Fe3Ni6Cu (space group P21/m) by r2SCAN => ΔHf -0.05 eV atom⁻¹